compound & space group & method & remark & aggregate compressional wave velocity V$_{P}$ [km s⁻¹] & isotropic aggregate V$_{S}$ [km s⁻¹] & Θ$_{D}$ (elastic) [K] \\
\hline
cubic Ti$_{3}$AlN$_{4}$ & Pm$\bar{3}$m, cubic & GGA-PBEsol & - & 10.32 & 6.169 & 972.2 \\
Sr2Pd & Fm-3m & MACE-MPA-0 (machine-learned potential) & - & 2.897 & 1.436 & 145.5 \\
orthorhombic ordered KAuSe$_{0.5}$S$_{1.5}$ & Amm2, orthorhombic & GGA-PBEsol & - & 2.813 & 1.513 & 172.1 \\
tetragonal Hf$_{2}$VRu & P4/mmm, tetragonal & GGA-PBEsol & not the ground state & 4.583 & 2.439 & 316.6 \\
Ta3Co3Rh2 & Amm2 & GGA-PBEsol & - & 5.082 & 2.381 & 333.8 \\
monoclinic ordered ZnTe$_{0.5}$Se$_{0.5}$ & Cm, monoclinic & GGA-PBEsol & - & 3.228 & 1.368 & 148.4 \\
cubic LaAlCl$_{6}$ & Fm$\bar{3}$m, cubic & PET-MAD-S 1.6 (machine-learned potential) & - & 5.113 & 2.456 & 256.0 \\
orthorhombic ordered Mg$_{0.25}$Zn$_{0.75}$Te$_{0.5}$S$_{0.25}$Se$_{0.25}$ & Amm2, orthorhombic & GGA-PBEsol & - & 4.157 & 2.138 & 243.0 \\
Ba2ZnSn & Fm-3m & SevenNet-0 (machine-learned potential) & - & 2.298 & 1.063 & 106.8 \\
La2Si & Cmcm & GGA-PBEsol & - & 3.503 & 1.797 & 195.0 \\
Co3Ag2Al & C2/m & GGA-PBEsol & - & 5.070 & 2.461 & 348.7 \\
Mg6NPAs2 & Fm-3m & SevenNet-l3i5 (machine-learned potential) & - & 5.079 & 2.274 & 287.5 \\
cubic ZrV$_{4}$Mo & F$\bar{4}$3m, cubic & PET-MAD-S 1.6 (machine-learned potential) & - & 5.693 & 2.849 & 384.8 \\
cubic NaSrAs & F$\bar{4}$3m, cubic & PET-OMAD-S (machine-learned potential) & - & 3.894 & 2.182 & 231.6 \\
monoclinic ordered TiAsTe$_{0.25}$Se$_{0.75}$ & C2, monoclinic & GGA-PBEsol & doubtful: it relaxed to a cell whose proportions differ from the given one's by over 8% & 5.608 & 3.383 & 425.5 \\
cubic ZrSi & Fm$\bar{3}$m, cubic & r²SCAN & - & 6.031 & 3.154 & 388.9 \\
MnRh2Sn & I4/mmm & GGA-PBEsol & - & 5.274 & 2.648 & 359.8 \\
cubic LuNbAl$_{4}$ & F$\bar{4}$3m, cubic & optB88-vdW & - & 6.019 & 3.663 & 464.5 \\
monoclinic YCoNi$_{3}$Sn & P2/m, monoclinic & GGA-PBEsol & - & 5.484 & 2.946 & 400.1 \\
monoclinic InAl$_{2}$Ga$_{4}$P$_{4}$Sb$_{3}$ & Cm, monoclinic & GGA-PBEsol & - & 4.993 & 2.837 & 324.8 \\
trigonal ZrTa$_{2}$Rh$_{9}$ & P$\bar{3}$m1, trigonal & GGA-PBEsol & - & 6.037 & 3.434 & 466.9 \\
cubic Mg$_{7}$Sn & Fm$\bar{3}$m, cubic & PET-MAD-S 1.6 (machine-learned potential) & - & 5.085 & 2.770 & 324.3 \\
cubic Ta$_{6}$AlGe & Pm$\bar{3}$, cubic & MACE-MPA-0 (machine-learned potential) & - & 4.516 & 2.411 & 312.0 \\
monoclinic ordered Al$_{0.75}$Ga$_{0.25}$N & Cm, monoclinic & r²SCAN & - & 9.690 & 5.622 & 844.2 \\